Relaxed structures from a DFT study of Zr on Si's site at the 30° Shockley partial in Si (Fd-3m)

They can include metastable forms and reference structures, such as a clean host or a free molecule. Learned potentials proposed many of the starting structures, and made any amorphous part.

The defect in the perfect supercell (Si575Zr), relaxed in r2SCAN:
576
Lattice="20.0042 -18.8602 0 20.0042 18.8602 0 0 0 15.3993" pbc="T T T"
Si 20.005 -16.501 0.001
Si 22.227 -15.717 0.001
Si 15.558 -13.356 0.001
Si 22.225 -13.36 0.001
Si 17.781 -12.571 0.001
Si 24.447 -12.576 0.001
Si 11.113 -10.214 0
Si 17.78 -10.215 0
Si 24.446 -10.218 0.001
Si 13.336 -9.429 0
Si 20.003 -9.43 0
Si 26.668 -9.433 0.002
Si 13.336 -7.072 0
Si 20 -7.073 0
Si 26.631 -7.071 0.024
Si 8.892 -6.286 0
Si 15.557 -6.287 0
Si 22.221 -6.287 0
Si 28.841 -6.284 0.032
Si 8.892 -3.929 0
Si 15.559 -3.93 0
Si 22.225 -3.929 0
Si 28.888 -3.924 -0.001
Si 35.567 -3.924 0.005
Si 4.446 -3.143 0
Si 11.114 -3.144 0
Si 17.781 -3.145 0
Si 24.447 -3.142 0.001
Si 31.097 -3.092 0.032
Si 4.446 -0.786 0
Si 11.114 -0.787 0
Si 17.782 -0.789 0
Si 24.448 -0.785 0
Si 37.79 -0.781 0.001
Si 31.102 -0.746 0.024
Si 0.004 0.002 0.001
Si 6.668 -0.002 0
Si 13.336 -0.002 0
Si 20.004 -0.001 0
Si 26.67 0.003 0.001
Si 33.341 0.006 0.002
Si 6.667 2.355 0
Si 13.337 2.355 0
Si 20.005 2.356 0
Si 26.671 2.36 0
Si 33.341 2.363 0.001
Si 8.89 3.138 0.001
Si 15.561 3.137 -0.001
Si 22.227 3.143 0
Si 28.893 3.15 0
Si 35.564 3.148 0.001
Si 8.888 5.494 0.001
Si 15.563 5.492 0.001
Si 22.228 5.501 0
Si 28.894 5.506 -0.001
Si 11.113 6.281 0.002
Si 17.784 6.284 0
Si 24.45 6.288 0
Si 31.117 6.289 0
Si 11.11 8.638 0.005
Si 17.786 8.641 0.001
Si 24.451 8.645 0
Si 13.353 9.375 0.025
Si 20.008 9.429 0
Si 26.673 9.432 0
Si 20.013 11.787 0.001
Si 26.675 11.789 0
Si 15.616 12.576 0.025
Si 22.233 12.574 0
Si 22.229 14.931 0
Si 17.786 15.72 0.002
Si 13.458 11.701 0.187
Si 18.892 -15.716 1.926
Si 18.891 -13.359 1.926
Si 25.56 -13.36 1.926
Si 14.447 -12.57 1.926
Si 21.113 -12.575 1.926
Si 14.447 -10.214 1.925
Si 21.112 -10.218 1.926
Si 27.78 -10.218 1.926
Si 10.002 -9.429 1.925
Si 16.669 -9.429 1.925
Si 23.333 -9.432 1.927
Si 10.004 -7.072 1.924
Si 16.668 -7.072 1.925
Si 23.315 -7.074 1.934
Si 30.003 -7.078 1.926
Si 12.225 -6.286 1.924
Si 18.89 -6.288 1.925
Si 25.529 -6.285 1.942
Si 5.558 -3.928 1.925
Si 12.225 -3.929 1.925
Si 18.892 -3.932 1.924
Si 25.555 -3.928 1.928
Si 32.232 -3.924 1.926
Si 7.78 -3.144 1.925
Si 14.447 -3.144 1.925
Si 21.114 -3.144 1.925
Si 27.779 -3.14 1.926
Si 34.454 -3.139 1.928
Si 1.115 -0.784 1.926
Si 7.78 -0.787 1.925
Si 14.448 -0.787 1.924
Si 21.115 -0.787 1.925
Si 27.78 -0.78 1.928
Si 34.452 -0.781 1.926
Si 3.337 0.001 1.926
Si 10.003 -0.003 1.925
Si 16.671 -0.004 1.924
Si 23.337 0 1.925
Si 29.994 0.03 1.942
Si 36.676 0.002 1.925
Si 3.335 2.358 1.926
Si 10.002 2.353 1.926
Si 16.672 2.353 1.925
Si 23.338 2.358 1.925
Si 30 2.38 1.934
Si 36.674 2.359 1.926
Si 5.557 3.143 1.926
Si 12.225 3.138 1.926
Si 18.894 3.141 1.925
Si 25.56 3.145 1.925
Si 32.228 3.149 1.927
Si 12.226 5.494 1.927
Si 18.895 5.499 1.925
Si 25.561 5.502 1.925
Si 32.229 5.505 1.926
Si 7.779 6.284 1.925
Si 14.458 6.255 1.939
Si 21.117 6.286 1.925
Si 27.783 6.291 1.925
Si 14.462 8.603 1.944
Si 21.118 8.643 1.925
Si 27.784 8.647 1.924
Si 9.999 9.426 1.928
Si 16.675 9.427 1.926
Si 23.34 9.431 1.925
Si 16.714 11.788 1.944
Si 23.343 11.788 1.925
Si 18.926 12.574 1.939
Si 25.564 12.575 1.924
Si 18.9 14.932 1.927
Si 21.121 15.719 1.926
Si 32.225 -6.284 1.965
Si 11.113 -10.213 3.85
Si 13.335 -9.429 3.85
Si 13.334 -7.072 3.849
Si 8.894 -6.286 3.849
Si 15.556 -6.287 3.849
Si 28.89 -6.287 3.85
Si 8.892 -3.929 3.85
Si 15.558 -3.93 3.849
Si 28.894 -3.929 3.849
Si 11.114 -3.144 3.85
Si 17.781 -3.147 3.849
Si 31.117 -3.139 3.85
Si 17.783 -0.791 3.848
Si 20.004 -0.001 3.849
Si 20.005 2.356 3.849
Si 22.227 3.143 3.849
Si 22.229 5.5 3.849
Si 24.45 6.288 3.849
Si 24.452 8.645 3.849
Si 13.337 9.426 3.849
Si 26.673 9.434 3.849
Si 26.677 11.79 3.848
Si 15.563 12.574 3.849
Si 20.004 -16.502 3.85
Si 22.227 -15.717 3.85
Si 15.557 -13.358 3.85
Si 22.226 -13.36 3.85
Si 17.78 -12.573 3.85
Si 24.448 -12.574 3.85
Si 17.779 -10.216 3.85
Si 24.447 -10.217 3.85
Si 20.001 -9.431 3.851
Si 26.669 -9.431 3.85
Si 19.994 -7.074 3.853
Si 26.665 -7.073 3.851
Si 22.212 -6.287 3.856
Si 22.223 -3.929 3.851
Si 35.566 -3.928 3.851
Si 4.449 -3.142 3.85
Si 24.446 -3.141 3.852
Si 4.448 -0.785 3.85
Si 11.114 -0.788 3.85
Si 24.446 -0.784 3.851
Si 31.115 -0.779 3.851
Si 37.787 -0.785 3.85
Si 0.001 0.001 3.85
Si 6.67 0 3.85
Si 13.337 -0.003 3.85
Si 26.668 0.003 3.852
Si 33.339 0.003 3.85
Si 6.669 2.357 3.85
Si 13.338 2.353 3.851
Si 26.67 2.361 3.851
Si 33.339 2.36 3.85
Si 8.892 3.142 3.85
Si 15.564 3.128 3.855
Si 35.562 3.145 3.85
Si 28.889 3.158 3.856
Si 8.891 5.499 3.85
Si 15.568 5.481 3.86
Si 28.892 5.512 3.853
Si 11.114 6.284 3.85
Si 17.785 6.283 3.852
Si 31.117 6.29 3.85
Si 11.114 8.641 3.851
Si 17.786 8.641 3.851
Si 20.009 9.428 3.852
Si 13.336 11.788 3.87
Si 20.026 11.786 3.86
Si 22.243 12.574 3.855
Si 22.232 14.932 3.851
Si 17.785 15.718 3.85
Si 18.892 -15.716 5.775
Si 18.892 -13.359 5.775
Si 25.561 -13.36 5.775
Si 14.446 -12.572 5.775
Si 21.114 -12.574 5.775
Si 14.446 -10.215 5.775
Si 21.113 -10.217 5.775
Si 27.782 -10.217 5.775
Si 10.002 -9.428 5.775
Si 16.668 -9.43 5.775
Si 23.335 -9.431 5.775
Si 10.003 -7.071 5.775
Si 16.662 -7.073 5.775
Si 23.332 -7.073 5.775
Si 30.004 -7.073 5.775
Si 12.225 -6.286 5.775
Si 18.882 -6.288 5.775
Si 25.556 -6.287 5.775
Si 32.226 -6.285 5.774
Si 5.56 -3.928 5.775
Si 12.225 -3.93 5.775
Si 18.89 -3.931 5.775
Si 25.559 -3.929 5.775
Si 32.228 -3.926 5.774
Si 7.782 -3.143 5.775
Si 14.447 -3.145 5.775
Si 21.112 -3.143 5.775
Si 27.783 -3.143 5.775
Si 34.452 -3.142 5.775
Si 1.113 -0.785 5.775
Si 7.781 -0.786 5.775
Si 14.448 -0.789 5.775
Si 21.113 -0.786 5.775
Si 27.782 -0.785 5.775
Si 34.452 -0.784 5.775
Si 3.335 0.001 5.775
Si 10.004 -0.001 5.775
Si 16.673 -0.011 5.775
Si 23.334 0.002 5.775
Si 30.004 0.005 5.775
Si 36.675 0.001 5.775
Si 16.677 2.342 5.775
Si 3.334 2.358 5.775
Si 10.003 2.356 5.775
Si 23.337 2.359 5.775
Si 30.004 2.363 5.775
Si 36.674 2.358 5.775
Si 5.557 3.143 5.775
Si 12.226 3.14 5.775
Si 18.895 3.14 5.775
Si 25.558 3.146 5.775
Si 32.228 3.146 5.775
Si 12.226 5.498 5.775
Si 18.898 5.497 5.775
Si 25.56 5.504 5.775
Si 32.228 5.503 5.775
Si 7.779 6.286 5.775
Si 14.45 6.281 5.775
Si 21.12 6.284 5.775
Si 27.78 6.298 5.775
Si 14.45 8.641 5.774
Si 21.121 8.641 5.775
Si 27.782 8.652 5.775
Si 10.001 9.429 5.775
Si 16.672 9.429 5.775
Si 23.343 9.43 5.775
Si 16.674 11.787 5.775
Si 23.355 11.787 5.775
Si 18.899 12.574 5.775
Si 25.573 12.575 5.775
Si 18.896 14.931 5.775
Si 21.119 15.718 5.775
Si 20.004 -16.502 7.699
Si 22.227 -15.717 7.7
Si 15.557 -13.358 7.699
Si 22.226 -13.36 7.699
Si 17.78 -12.573 7.699
Si 24.448 -12.574 7.699
Si 11.113 -10.213 7.7
Si 17.779 -10.216 7.699
Si 24.447 -10.217 7.699
Si 13.335 -9.429 7.7
Si 20.001 -9.431 7.699
Si 26.669 -9.431 7.699
Si 13.334 -7.072 7.7
Si 19.994 -7.074 7.696
Si 26.666 -7.073 7.699
Si 8.894 -6.286 7.701
Si 15.556 -6.287 7.701
Si 22.212 -6.287 7.693
Si 28.89 -6.287 7.7
Si 8.892 -3.929 7.7
Si 15.558 -3.93 7.7
Si 22.223 -3.929 7.698
Si 28.894 -3.929 7.701
Si 35.566 -3.928 7.698
Si 4.449 -3.142 7.699
Si 11.114 -3.144 7.7
Si 17.781 -3.147 7.701
Si 24.445 -3.141 7.697
Si 31.117 -3.139 7.7
Si 4.448 -0.785 7.699
Si 11.114 -0.788 7.699
Si 17.783 -0.791 7.701
Si 24.446 -0.784 7.698
Si 31.115 -0.779 7.699
Si 37.787 -0.785 7.699
Si 0.001 0.001 7.699
Si 6.67 0 7.699
Si 13.337 -0.003 7.699
Si 20.004 -0.001 7.7
Si 26.668 0.003 7.698
Si 33.339 0.003 7.699
Si 6.669 2.357 7.699
Si 13.338 2.353 7.699
Si 20.005 2.356 7.7
Si 26.67 2.361 7.698
Si 33.339 2.36 7.699
Si 8.892 3.142 7.699
Si 15.564 3.128 7.694
Si 22.227 3.143 7.7
Si 35.562 3.145 7.699
Si 28.889 3.158 7.693
Si 8.891 5.499 7.699
Si 15.568 5.481 7.689
Si 22.229 5.5 7.701
Si 28.892 5.512 7.696
Si 11.114 6.284 7.699
Si 17.785 6.283 7.698
Si 24.45 6.288 7.7
Si 31.117 6.29 7.699
Si 11.114 8.641 7.698
Si 17.786 8.642 7.698
Si 24.452 8.645 7.7
Si 13.337 9.426 7.7
Si 20.009 9.428 7.698
Si 26.673 9.434 7.701
Si 13.336 11.788 7.678
Si 20.026 11.786 7.689
Si 26.677 11.79 7.702
Si 15.563 12.574 7.7
Si 22.243 12.574 7.694
Si 22.232 14.932 7.699
Si 17.785 15.718 7.699
Si 18.892 -15.716 9.624
Si 18.891 -13.359 9.624
Si 25.56 -13.36 9.624
Si 14.447 -12.57 9.624
Si 21.113 -12.575 9.624
Si 14.447 -10.214 9.624
Si 21.112 -10.218 9.624
Si 27.78 -10.218 9.624
Si 10.002 -9.429 9.625
Si 16.669 -9.429 9.624
Si 23.333 -9.432 9.623
Si 10.004 -7.072 9.626
Si 16.668 -7.072 9.625
Si 23.316 -7.074 9.616
Si 30.003 -7.078 9.623
Si 12.225 -6.286 9.626
Si 18.89 -6.288 9.625
Si 25.529 -6.285 9.608
Si 32.225 -6.284 9.584
Si 5.558 -3.928 9.625
Si 12.225 -3.929 9.625
Si 18.892 -3.932 9.625
Si 25.555 -3.928 9.622
Si 32.232 -3.924 9.623
Si 7.78 -3.144 9.625
Si 14.447 -3.144 9.625
Si 21.114 -3.144 9.624
Si 27.779 -3.14 9.623
Si 34.454 -3.139 9.622
Si 1.115 -0.784 9.623
Si 7.78 -0.787 9.624
Si 14.448 -0.787 9.625
Si 21.115 -0.787 9.625
Si 27.78 -0.78 9.622
Si 34.452 -0.781 9.624
Si 3.337 0.001 9.624
Si 10.003 -0.003 9.624
Si 16.671 -0.004 9.625
Si 23.337 0 9.624
Si 29.994 0.03 9.608
Si 36.676 0.002 9.624
Si 3.335 2.358 9.624
Si 10.002 2.353 9.624
Si 16.672 2.353 9.624
Si 23.338 2.358 9.625
Si 30 2.38 9.616
Si 36.674 2.359 9.624
Si 5.557 3.143 9.624
Si 12.225 3.138 9.624
Si 18.894 3.141 9.625
Si 25.56 3.145 9.624
Si 32.228 3.149 9.623
Si 12.226 5.494 9.622
Si 18.895 5.499 9.624
Si 25.561 5.502 9.625
Si 32.229 5.505 9.624
Si 7.779 6.284 9.624
Si 14.458 6.255 9.611
Si 21.117 6.286 9.625
Si 27.783 6.29 9.625
Si 14.462 8.603 9.605
Si 21.118 8.643 9.624
Si 27.784 8.647 9.625
Si 9.999 9.426 9.622
Si 16.675 9.427 9.623
Si 23.34 9.431 9.624
Si 16.714 11.788 9.605
Si 23.343 11.788 9.624
Si 18.926 12.574 9.61
Si 25.564 12.575 9.625
Si 18.9 14.932 9.622
Si 21.121 15.719 9.624
Si 13.459 11.7 11.36
Si 20.005 -16.501 11.549
Si 22.227 -15.717 11.549
Si 15.558 -13.356 11.549
Si 22.225 -13.36 11.548
Si 17.781 -12.571 11.549
Si 24.447 -12.576 11.548
Si 11.113 -10.214 11.55
Si 17.78 -10.215 11.549
Si 24.446 -10.218 11.548
Si 13.336 -9.429 11.55
Si 20.003 -9.43 11.549
Si 26.668 -9.432 11.548
Si 13.336 -7.072 11.55
Si 26.631 -7.071 11.526
Si 8.892 -6.286 11.55
Si 15.558 -6.287 11.55
Si 22.221 -6.287 11.549
Si 28.841 -6.284 11.517
Si 8.892 -3.929 11.55
Si 15.559 -3.93 11.55
Si 22.225 -3.929 11.549
Si 35.567 -3.924 11.544
Si 4.447 -3.143 11.55
Si 11.114 -3.144 11.55
Si 17.781 -3.146 11.55
Si 24.447 -3.142 11.549
Si 31.097 -3.092 11.517
Si 4.446 -0.786 11.549
Si 11.114 -0.787 11.55
Si 17.782 -0.789 11.549
Si 24.448 -0.785 11.549
Si 37.79 -0.781 11.549
Si 31.102 -0.746 11.526
Si 0.004 0.002 11.548
Si 6.668 -0.002 11.549
Si 13.336 -0.002 11.55
Si 20.004 -0.001 11.549
Si 26.67 0.003 11.549
Si 33.341 0.006 11.548
Si 6.667 2.355 11.549
Si 13.337 2.355 11.55
Si 20.005 2.356 11.549
Si 26.671 2.36 11.549
Si 33.341 2.363 11.549
Si 8.89 3.138 11.548
Si 15.561 3.137 11.55
Si 22.227 3.143 11.549
Si 28.893 3.15 11.549
Si 35.564 3.148 11.549
Si 8.888 5.494 11.549
Si 15.563 5.492 11.548
Si 22.228 5.501 11.549
Si 11.113 6.281 11.548
Si 17.784 6.284 11.549
Si 24.45 6.288 11.549
Si 31.117 6.289 11.55
Si 11.11 8.638 11.544
Si 17.786 8.641 11.548
Si 24.451 8.645 11.549
Si 13.353 9.374 11.524
Si 20.008 9.429 11.549
Si 26.673 9.432 11.55
Si 20.013 11.787 11.548
Si 26.675 11.789 11.55
Si 15.617 12.576 11.524
Si 22.233 12.574 11.55
Si 22.229 14.931 11.549
Si 17.786 15.72 11.548
Si 20 -7.073 11.55
Si 28.888 -3.924 11.55
Si 28.894 5.506 11.55
Si 18.902 -15.705 13.475
Si 18.897 -13.351 13.474
Si 25.545 -13.377 13.474
Si 14.447 -12.572 13.474
Si 21.118 -12.569 13.474
Si 27.757 -10.256 13.474
Si 14.447 -10.215 13.474
Si 21.116 -10.213 13.474
Si 10.002 -9.429 13.474
Si 16.669 -9.43 13.475
Si 23.338 -9.429 13.474
Si 29.765 -7.16 13.474
Si 10.003 -7.072 13.474
Si 16.668 -7.073 13.474
Si 23.334 -7.072 13.474
Si 12.225 -6.286 13.475
Si 18.889 -6.288 13.474
Si 25.555 -6.285 13.474
Zr 32.218 -6.277 13.473
Si 5.558 -3.928 13.474
Si 12.225 -3.93 13.474
Si 18.892 -3.931 13.474
Si 25.556 -3.928 13.474
Si 32.231 -3.671 13.474
Si 7.78 -3.143 13.474
Si 14.447 -3.144 13.474
Si 21.114 -3.144 13.474
Si 27.778 -3.139 13.474
Si 34.493 -3.093 13.474
Si 1.11 -0.788 13.474
Si 7.78 -0.786 13.474
Si 14.448 -0.788 13.474
Si 21.115 -0.786 13.474
Si 27.782 -0.781 13.474
Si 34.481 -0.747 13.474
Si 3.332 -0.005 13.474
Si 10.003 -0.001 13.474
Si 16.671 -0.004 13.474
Si 23.337 0.001 13.474
Si 30.003 0.007 13.474
Si 36.696 0.028 13.474
Si 3.328 2.35 13.474
Si 10.003 2.356 13.474
Si 16.672 2.352 13.474
Si 23.338 2.358 13.474
Si 30.004 2.364 13.475
Si 36.685 2.379 13.474
Si 5.549 3.13 13.474
Si 12.225 3.142 13.474
Si 18.894 3.141 13.474
Si 25.56 3.145 13.474
Si 32.229 3.146 13.475
Si 12.226 5.5 13.474
Si 18.895 5.499 13.474
Si 25.561 5.502 13.474
Si 32.229 5.503 13.474
Si 7.76 6.256 13.474
Si 14.451 6.279 13.474
Si 21.117 6.286 13.474
Si 27.782 6.291 13.474
Si 14.456 8.635 13.474
Si 21.118 8.644 13.474
Si 27.784 8.648 13.474
Si 9.969 9.375 13.474
Si 16.676 9.426 13.474
Si 23.34 9.431 13.474
Si 16.68 11.782 13.474
Si 23.344 11.788 13.474
Si 18.901 12.572 13.474
Si 25.565 12.575 13.474
Si 18.893 14.93 13.474
Si 21.115 15.715 13.474
